compound	space group	functional	remark	E_form [eV per atom]
BaSrHfZrO6	Pmmm	PBEsol	-	-3.4
PtNiAuZn	F-43m	PET-OMat-S (machine-learned potential)	-	-0.2
NbIr	Pmma	rev-vdW-DF2	doubtful: it includes the strain energy of another functional's geometry	-0.5
ZrNbO4	C2/m	PBEsol	-	-3.0